DFT results

compound  symmetry  method  result
Cu<sub>3</sub>(PO<sub>4</sub>)<sub>2</sub>  P-1  r2SCAN  mean Cu Bader volume 10.5 Å³; mean P Bader volume 2.8 Å³; mean O Bader volume 13.2 Å³
Tl<sub>3</sub>CeBr<sub>6</sub>  P2<sub>1</sub>/c  r2SCAN+U  mean Tl Bader volume 33.8 Å³; mean Ce Bader volume 21.0 Å³; mean Br Bader volume 41.6 Å³
C6H22Cl4N2Sn  P-1  r2SCAN+rVV10  mean N Bader volume 10.8 Å³; mean H Bader volume 5.7 Å³; mean Sn Bader volume 14.4 Å³; mean C Bader volume 10.4 Å³; mean Cl Bader volume 32.8 Å³
Sc<sub>4</sub>AgP  F-43m  r2SCAN  mean Sc Bader volume 14.4 Å³; mean Ag Bader volume 30.7 Å³; mean P Bader volume 28.9 Å³
IrO(Se<sub>2</sub>O<sub>5</sub>)(SeO<sub>3</sub>)  Cc  r2SCAN+rVV10  mean Ir Bader volume 11.0 Å³; mean Se Bader volume 14.4 Å³; mean O Bader volume 13.8 Å³
Ca2Pt4Al3Si  P-4m2  r2SCAN  mean Ca Bader volume 13.2 Å³; mean Pt Bader volume 30.1 Å³; mean Al Bader volume 7.0 Å³; mean Si Bader volume 13.9 Å³
Sc<sub>3</sub>Ru<sub>2</sub>Cu  P4/mmm  r2SCAN  mean Sc Bader volume 10.5 Å³; mean Ru Bader volume 23.4 Å³; mean Cu Bader volume 21.0 Å³
NiPt  P-1  r2SCAN  mean Ni Bader volume 10.3 Å³; mean Pt Bader volume 16.2 Å³
Ta<sub>2</sub>O<sub>5</sub>  Pbam  r2SCAN  mean Ta Bader volume 10.8 Å³; mean O Bader volume 17.7 Å³
Co3RhAl4  P4/mmm  r2SCAN  mean Co Bader volume 17.9 Å³; mean Rh Bader volume 21.0 Å³; mean Al Bader volume 5.1 Å³
RhIr<sub>3</sub>  Cmmm  r2SCAN  mean Rh Bader volume 12.8 Å³; mean Ir Bader volume 14.5 Å³
Zr<sub>4</sub>CO  Pnc2  r2SCAN  mean Zr Bader volume 18.2 Å³; mean C Bader volume 15.0 Å³; mean O Bader volume 10.8 Å³